Computed values

According to r2SCAN + T-matrix and Boltzmann transport, the point defect Re_Ga in zinc-blende GaAs (F-43m, #216) (neutral, defect concentration 1 × 10²⁰ cm⁻³) (remark: this method missed its lab check) has a mean phonon-defect scattering rate at 0.5 THz (force-constant perturbation only) of 0.0036 ns⁻¹, a mean phonon-defect scattering rate at 1 THz (force-constant perturbation only) of 0.062 ns⁻¹, a mean phonon-defect scattering rate at 1.5 THz (force-constant perturbation only) of 0.76 ns⁻¹, a mean phonon-defect scattering rate at 2 THz (force-constant perturbation only) of 7.3 ns⁻¹, a mean phonon-defect scattering rate at 3 THz (force-constant perturbation only) of 18 ns⁻¹ and a mean phonon-defect scattering rate at 4 THz (force-constant perturbation only) of 2.9 ns⁻¹.

At the HSE06 on r2SCAN geometries level, a Ga atom (neighbours O at 1.82, 1.84, 1.88 and 1.89 Å; nearest metal In at 2.79 Å; 4.7 Å from the defect) at an O vacancy (charge +1; the missing O was bonded to 3 In and 1 Ga; nearest metals In at 2.0 Å, In at 2.3 Å, In at 2.5 Å, Ga at 2.7 Å and Zn at 3.5 Å) in low-density non-crystalline InGaZnO4 (mass density 4.75 g/cm³) (remark: not checked against measurements; a learned potential made the glass; this method's Ga and In couplings were 30 to 70% too small in two measured radicals; the isotropic part lacks core polarization; this form is never the stable one in HSE06) shows an isotropic component of the ⁶⁹Ga hyperfine coupling tensor of 69.8 MHz, a ⁶⁹Ga principal HFCC (smallest in magnitude) of 66.4 MHz, an intermediate-magnitude principal value of the ⁶⁹Ga hyperfine tensor of 67.2 MHz and a principal ⁶⁹Ga hyperfine coupling constant of largest magnitude of 75.7 MHz.